With r²SCAN with spin-orbit coupling, by independent particles and with the shift to HSE06's gap, we obtain for AgYBaTe₃ (space group No. 63) (gap: HSE06, wavelength: 589, thickness: 500) (remark: rough) an α at 589 nm with spin–orbit interaction of 1.70 per μm.

With HSE06, we obtain for BaGeN₂ (space group No. 64) a calculated electronic band gap of 3.41 eV.

With rev-vdW-DF2, we obtain for yttrium cyanamide (Y₂(CN₂)₃) (space group No. 12) a magnetic moment of 0.00 μ_B/atom.

Calculations on ZrZnN₂ (space group No. 164) with r²SCAN+D4 yield a mass per unit volume of 6.24 g/cm³.

Calculations on CaSeO₂ (space group No. 1) with PBEsol yield a PBEsol temperature derivative of pressure at constant volume and 300 K of 1.97 MPa/K.

With anisotropic Eliashberg theory in PBEsol, with spin-orbit coupling, we obtain for BiTh (space group No. 225) a superconducting transition temperature from anisotropic Eliashberg theory including spin-orbit coupling of 0.2 K.

With r²SCAN+rVV10, we obtain for ReWTe₂ (space group No. 115) a majority-minus-minority spin polarisation of the current of -4 %, an rms electron velocity at the Fermi level of 4.06 10⁵ m/s, a minimum directional plasma frequency of 0.74 eV, a resistivity scaling figure of merit ρ0 × λ of 23.1 10⁻¹⁶ Ω m², a ρ × λ (best axis) of 15.9 10⁻¹⁶ Ω m² and a ρλ figure of merit along the least favorable axis of 257.1 10⁻¹⁶ Ω m².

With DD-r²SCANH with spin-orbit coupling, we obtain for Ga₃Si₂HSe₃ (space group No. 164) a DD-r²SCANH direct–fundamental gap difference Eg,dir − Eg of 0.00 eV.